First-principles data

Q: What does r²SCAN+rVV10 give for a Si-for-Te substitution (SiTe) in zinc-blende ZnTe (remark: this charge state isn't settled)?
A: The Bader charge of the Si atom in charge state 0 is -0.20 e.

Task: estimate the r²SCAN+rVV10 result for a top Si atom (originally bonded to 3 O and 1 F) carrying 1 OCH3 (the surface has 1 F fewer) on α-cristobalite SiO2(101), θ(F) = 4.9 nm⁻² (1.63 nm² cell).
Answer: Si Bader charge 3.35 e, combined Bader charge of the ligands -0.81 e, outward relaxation of the Si atom 0.04 Å, shortest Si–surface bond length 1.62 Å and remaining surface coordination of the Si atom, ligands excluded 3